substitutional silicon at the Hf site in the 180° polarization domain wall lying on (010) in Pca2_1 HfO<sub>2</sub>, with the tetragonal pattern kept and the polar layers in register, at -1% biaxial strain across the polar axis, charge 0, defect at (0, 0, 0) of the non-polar parent's cell, one defect per 53 Å² of wall by HSE06 on r2SCAN+rVV10 geometries (remark: not checked against measurements; the wall slides freely from some places; the wall is held partway through a step, so it depends on the defects' spacing) => E<sub>b</sub> to the domain wall (positive if attractive) 0.818 eV
Si substituting for Al at the 180° domain wall on (10-10) in wurtzite AlN, the zigzag inversion boundary IDB*, at -2% biaxial strain across the polar axis, charge +1, one defect per 92 Å² of wall by HSE06 on r2SCAN+rVV10 geometries (remark: not checked against measurements; uncorrected for its images' field, which can attract the wall) => E<sub>b</sub> to the domain wall (positive if attractive) 0.112 eV, absolute difference in defect energy between the two domains 0.000 eV
hydrogen ion (H⁺, O–H bonded) at a wurtzite ZnO 180° DW (wall plane (10-10)), the zigzag inversion boundary IDB*, charge +1, one defect per 101 Å² of wall by LDA on r2SCAN+rVV10 geometries (remark: not checked against measurements; the defect partly reverses its neighbours; uncorrected for its images' field, which can attract the wall) => E<sub>b</sub> to the domain wall (positive if attractive) 0.393 eV, absolute difference in defect energy between the two domains 0.000 eV
substitutional cerium at the Hf site in the 180° polarization domain wall lying on (100) in Pca2_1 HfO<sub>2</sub>, with the tetragonal pattern kept and the polar layers in register, charge 0, defect at (0, 0, 0) of the non-polar parent's cell, one defect per 51 Å² of wall by LDA on r2SCAN+rVV10 geometries (remark: not checked against measurements; the fixed cell favours places midway through a step) => E<sub>b</sub> to the domain wall (positive if attractive) 0.106 eV
Gd in place of Hf at the head-to-tail 90° domain wall on (011) in polar orthorhombic (Pca21) HfO2, a twin that exchanges b and c, by the operation (a,c,b), charge -1, defect at (0, 0, 0) of the non-polar parent's cell, one defect per 74 Å² of wall by LDA on r2SCAN+rVV10 geometries (remark: not checked against measurements; the periodic cell distorts the wall's potential step; the wall slides freely from some places; uncorrected for its images' field, which can attract the wall) => E<sub>b</sub> to the domain wall (positive if attractive) 0.048 eV
B substituting for Al at the 180° domain wall on (10-10) in wurtzite AlN, the zigzag inversion boundary IDB*, at +2% biaxial strain across the polar axis, charge 0, one defect per 93 Å² of wall by r2SCAN on r2SCAN+rVV10 geometries (remark: not checked against measurements) => E<sub>b</sub> to the domain wall (positive if attractive) 0.098 eV, absolute difference in defect energy between the two domains 0.000 eV
Sc in place of Li at the 180° domain wall on (11-20) in R3c LiNbO3, the Y wall, charge +2, defect at (0.25, 0.25, 0.25) of the non-polar parent's rhombohedral cell, one defect per 82 Å² of wall by r2SCAN on r2SCAN+rVV10 geometries (remark: not checked against measurements; uncorrected for its images' field, which can attract the wall) => E<sub>b</sub> to the domain wall (positive if attractive) 0.018 eV, absolute difference in defect energy between the two domains 0.001 eV
Hf substituting for Ga at the 180° domain wall on (10-10) in wurtzite GaN, the zigzag inversion boundary IDB*, charge +1, one defect per 99 Å² of wall by PBEsol on r2SCAN+rVV10 geometries (remark: not checked against measurements; uncorrected for its images' field, which can attract the wall) => E<sub>b</sub> to the domain wall (positive if attractive) 0.082 eV, absolute difference in defect energy between the two domains 0.000 eV
a vacancy of Al paired with O in place of N at the 180° domain wall on (21-30) in wurtzite AlN, an IDB* with a kink every 2½ cells, whose step moves those kinks, charge -2, defect at (0.333, 0.667, 0) and (-0.333, 0.333, 0) of the non-polar parent's cell, one defect per 82 Å² of wall by PBEsol on r2SCAN+rVV10 geometries (remark: not checked against measurements; uncorrected for its images' field, which can attract the wall) => E<sub>b</sub> to the domain wall (positive if attractive) 0.569 eV, absolute difference in defect energy between the two domains 0.000 eV
a vacancy of N at the 180° domain wall on (21-30) in wurtzite AlN, an IDB* with a kink every 2½ cells, whose step moves those kinks, charge +3, one defect per 82 Å² of wall by LDA on r2SCAN+rVV10 geometries (remark: not checked against measurements; one structure has almost no gap; uncorrected for its images' field, which can attract the wall) => E<sub>b</sub> to the domain wall (positive if attractive) 0.520 eV, absolute difference in defect energy between the two domains 0.000 eV
wurtzite AlN with a pair of Sc atoms on Al sites at the 180° domain wall on (10-10), the zigzag inversion boundary IDB*, charge 0, defect at (0.333, 0.667, 0) and (-0.333, 0.333, -0.5) of the non-polar parent's cell, one defect per 93 Å² of wall by r2SCAN+rVV10 (remark: not checked against measurements) => E<sub>b</sub> to the domain wall (positive if attractive) 0.154 eV, absolute difference in defect energy between the two domains 0.000 eV
Si substituting for Hf paired with an O vacancy at the 180° domain wall on (010) in polar orthorhombic (Pca2₁) Hf<sub>0.5</sub>Zr<sub>0.5</sub>O<sub>2</sub>, with the tetragonal pattern kept and the polar layers in register, cations ordered in planes that alternate along c, charge 0, defect at (0, 0, 0) and (0.25, -0.25, 0.25) of the non-polar parent's cell, 3-fold O site, one defect per 53 Å² of wall by PBEsol on r2SCAN+rVV10 geometries (remark: not checked against measurements; the defect partly reverses its neighbours; the wall slides freely from some places) => E<sub>b</sub> to the domain wall (positive if attractive) 0.703 eV
Be substituting for Al at the 180° domain wall on (11-20) in wurtzite AlN, the armchair inversion boundary, charge -1, one defect per 107 Å² of wall by HSE06 on r2SCAN+rVV10 geometries (remark: not checked against measurements; uncorrected for its images' field, which can attract the wall) => E<sub>b</sub> to the domain wall (positive if attractive) 0.127 eV, absolute difference in defect energy between the two domains 0.000 eV
proton bound to O at the 180° domain wall on (100) in tetragonal PbTiO3, with a and b clamped to SrTiO3, charge +1, defect at (0.5, 0, 0.5) of the non-polar parent's cell, one defect per 65 Å² of wall by r2SCAN+rVV10 (remark: not checked against measurements; uncorrected for its images' field, which can attract the wall) => E<sub>b</sub> to the domain wall (positive if attractive) 0.237 eV, absolute difference in defect energy between the two domains 0.001 eV
In in place of Al at the 180° domain wall on (10-10) in wurtzite AlN, the zigzag inversion boundary IDB*, charge 0, one defect per 185 Å² of wall by HSE06 on r2SCAN+rVV10 geometries (remark: not checked against measurements) => E<sub>b</sub> to the domain wall (positive if attractive) 0.009 eV, absolute difference in defect energy between the two domains 0.000 eV
Zn substituting for Al at the 180° domain wall on (11-20) in wurtzite AlN, the armchair inversion boundary, charge -1, one defect per 107 Å² of wall by r2SCAN on r2SCAN+rVV10 geometries (remark: not checked against measurements; uncorrected for its images' field, which can attract the wall) => E<sub>b</sub> to the domain wall (positive if attractive) 0.016 eV, absolute difference in defect energy between the two domains 0.000 eV
N in place of O at the 180° domain wall on (100) in polar orthorhombic (Pca21) ZrO2, with the tetragonal pattern reversed and the polar layers in register, charge -1, defect at (0.25, 0.75, 0.25) of the non-polar parent's cell, 3-fold O site, one defect per 51 Å² of wall by PBEsol on r2SCAN+rVV10 geometries (remark: not checked against measurements; the wall slides freely from some places; uncorrected for its images' field, which can attract the wall) => E<sub>b</sub> to the domain wall (positive if attractive) 0.044 eV
scandium impurity occupying the titanium site at a head-to-tail 90° domain wall parallel to (101) in the tetragonal phase of PbTiO<sub>3</sub>, charge -1, defect at (0.5, 0.5, 0.5) of the non-polar parent's cell, one defect per 89 Å² of wall by PBEsol on r2SCAN+rVV10 geometries (remark: not checked against measurements; the periodic cell distorts the wall's potential step; uncorrected for its images' field, which can attract the wall) => E<sub>b</sub> to the domain wall (positive if attractive) 0.118 eV, absolute difference in defect energy between the two domains 0.000 eV
Ti-site Mg dopant–oxygen vacancy complex at the 180° (100) domain wall in tetragonal PbTiO<sub>3</sub>, with a and b clamped to SrTiO3, charge 0, defect at (0.5, 0.5, 0.5) and (0.5, 0, 0.5) of the non-polar parent's cell, one defect per 65 Å² of wall by r2SCAN+rVV10 (remark: not checked against measurements) => E<sub>b</sub> to the domain wall (positive if attractive) 0.469 eV, absolute difference in defect energy between the two domains 0.001 eV
Lu substituting for Ga at the 180° domain wall on (21-30) in wurtzite GaN, an IDB* with a kink every 2½ cells, whose step moves those kinks, charge 0, one defect per 87 Å² of wall by r2SCAN on r2SCAN+rVV10 geometries (remark: not checked against measurements) => E<sub>b</sub> to the domain wall (positive if attractive) 0.091 eV, absolute difference in defect energy between the two domains 0.000 eV
Nb on the Ti site at the 180° ferroelectric domain wall on the (110) plane in tetragonal PbTiO<sub>3</sub>, with a and b clamped to SrTiO3, charge +1, defect at (0.5, 0.5, 0.5) of the non-polar parent's cell, one defect per 91 Å² of wall by HSE06 on r2SCAN+rVV10 geometries (remark: not checked against measurements; uncorrected for its images' field, which can attract the wall) => E<sub>b</sub> to the domain wall (positive if attractive) 0.069 eV, absolute difference in defect energy between the two domains 0.001 eV
Zr-on-Hf substitutional defect at a head-to-tail 90° domain wall parallel to (011) in polar o-phase (Pca21) Hf<sub>0.5</sub>Zr<sub>0.5</sub>O<sub>2</sub>, a twin that exchanges b and c, by the operation (a,c,b), cations ordered in planes that alternate along a, charge 0, defect at (0, 0, 0) of the non-polar parent's cell, one defect per 75 Å² of wall by LDA on r2SCAN+rVV10 geometries (remark: not checked against measurements) => E<sub>b</sub> to the domain wall (positive if attractive) 0.003 eV, absolute difference in defect energy between the two domains 0.000 eV
C in place of N at the 180° domain wall on (10-10) in wurtzite AlN, the zigzag inversion boundary IDB*, at +4% biaxial strain across the polar axis, charge -1, one defect per 94 Å² of wall by HSE06 on r2SCAN+rVV10 geometries (remark: not checked against measurements; uncorrected for its images' field, which can attract the wall) => E<sub>b</sub> to the domain wall (positive if attractive) 0.044 eV, absolute difference in defect energy between the two domains 0.000 eV
a vacancy of O at the 180° domain wall on (010) in polar orthorhombic (Pca21) HfO2, with the tetragonal pattern reversed and the polar layers in register, which is locally Pbca, charge +1, defect at (0.25, 0.75, 0.25) of the non-polar parent's cell, 3-fold O site, one defect per 53 Å² of wall by LDA on r2SCAN+rVV10 geometries (remark: not checked against measurements; uncorrected for its images' field, which can attract the wall) => E<sub>b</sub> to the domain wall (positive if attractive) 0.002 eV, absolute difference in defect energy between the two domains 0.000 eV
tin impurity occupying the titanium site at a head-to-tail 90° domain wall parallel to (101) in the tetragonal phase of PbTiO<sub>3</sub>, charge 0, defect at (0.5, 0.5, 0.5) of the non-polar parent's cell, one defect per 89 Å² of wall by r2SCAN+rVV10 (remark: not checked against measurements) => E<sub>b</sub> to the domain wall (positive if attractive) 0.151 eV, absolute difference in defect energy between the two domains 0.000 eV
Sr substituting for Hf paired with an O vacancy at the 180° domain wall on (010) in polar orthorhombic (Pca2₁) HfO<sub>2</sub>, with the tetragonal pattern reversed and the polar layers in register, which is locally Pbca, charge 0, defect at (0, 0, 0) and (0.25, -0.25, 0.25) of the non-polar parent's cell, 3-fold O site, one defect per 53 Å² of wall by PBEsol on r2SCAN+rVV10 geometries (remark: not checked against measurements) => E<sub>b</sub> to the domain wall (positive if attractive) 0.109 eV, absolute difference in defect energy between the two domains 0.000 eV
vacancy of Pb paired with a vacancy of O at the 180° domain wall on (100) in tetragonal PbTiO3, with a and b clamped to SrTiO3, charge 0, defect at (0, 0, 0) and (-0.5, 0, -0.5) of the non-polar parent's cell, one defect per 65 Å² of wall by r2SCAN on r2SCAN+rVV10 geometries (remark: not checked against measurements) => E<sub>b</sub> to the domain wall (positive if attractive) 0.272 eV, absolute difference in defect energy between the two domains 0.436 eV
O vacancy at the 180° domain wall on (010) in polar orthorhombic (Pca2₁) ZrO<sub>2</sub>, with the tetragonal pattern kept and the polar layers in register, charge 0, defect at (0.25, 0.75, 0.25) of the non-polar parent's cell, 3-fold O site, one defect per 54 Å² of wall by HSE06 on r2SCAN+rVV10 geometries (remark: not checked against measurements) => E<sub>b</sub> to the domain wall (positive if attractive) 0.190 eV, absolute difference in defect energy between the two domains 0.001 eV
Sn on the Ti site at the 180° ferroelectric domain wall on the (100) plane in tetragonal BaTiO<sub>3</sub>, with a and b clamped to SrTiO3, charge 0, defect at (0.5, 0.5, 0.5) of the non-polar parent's cell, one defect per 65 Å² of wall by LDA on r2SCAN+rVV10 geometries (remark: not checked against measurements; the defect partly reverses its neighbours) => E<sub>b</sub> to the domain wall (positive if attractive) 0.036 eV, absolute difference in defect energy between the two domains 0.001 eV
H substituting for N at the 180° domain wall on (11-20) in wurtzite AlN, the armchair inversion boundary, charge +2, one defect per 107 Å² of wall by r2SCAN on r2SCAN+rVV10 geometries (remark: not checked against measurements; uncorrected for its images' field, which can attract the wall) => E<sub>b</sub> to the domain wall (positive if attractive) 0.370 eV, absolute difference in defect energy between the two domains 0.000 eV
Al substituting for Hf paired with an O vacancy at the 180° domain wall on (100) in polar orthorhombic (Pca2₁) HfO<sub>2</sub>, with the tetragonal pattern kept and the polar layers in register, charge +1, defect at (0, 0, 0) and (0.25, -0.25, -0.25) of the non-polar parent's cell, 3-fold O site, one defect per 51 Å² of wall by r2SCAN on r2SCAN+rVV10 geometries (remark: not checked against measurements; the wall slides freely from some places; the fixed cell favours places midway through a step; the wall is held partway through a step, so it depends on the defects' spacing; uncorrected for its images' field, which can attract the wall) => E<sub>b</sub> to the domain wall (positive if attractive) 0.273 eV
substitutional yttrium at the Hf site in the 180° polarization domain wall lying on (100) in Pca2_1 Hf<sub>0.5</sub>Zr<sub>0.5</sub>O<sub>2</sub>, with the tetragonal pattern reversed and the polar layers in register, cations ordered in planes that alternate along c, charge -1, defect at (0, 0, 0) of the non-polar parent's cell, one defect per 51 Å² of wall by PBEsol on r2SCAN+rVV10 geometries (remark: not checked against measurements; uncorrected for its images' field, which can attract the wall) => E<sub>b</sub> to the domain wall (positive if attractive) 0.101 eV, absolute difference in defect energy between the two domains 0.004 eV